Calculated properties

In5N2PAs2 (#44) was studied in HSE06, where its ΔE_f equals -0.03 eV per atom.